Simulation summary

cubic C (110) grown on CuAlS2 (110) by r2SCAN+rVV10 with HSE06 band edges → VBO (film relative to the substrate) 0.08 eV, CBO (film relative to the substrate) 2.25 eV
SnSe (010) (Cmcm) grown on RbNdSe2 (10-11) by r2SCAN+rVV10 with HSE06 band edges (remark: 4f levels left out) → VBO (film relative to the substrate) 1.48 eV, CBO (film relative to the substrate) -0.54 eV
AlGaN2 (010) [wurtzite (10-10)] grown on BaS3 (001) by r2SCAN+rVV10 with HSE06 band edges → VBO (film relative to the substrate) -0.62 eV, CBO (film relative to the substrate) 1.32 eV
Pr2O2Se (0001) grown on Te2O5 (001) by r2SCAN+rVV10 with HSE06 band edges (remark: 4f levels left out) → VBO (film relative to the substrate) 2.04 eV, CBO (film relative to the substrate) 1.70 eV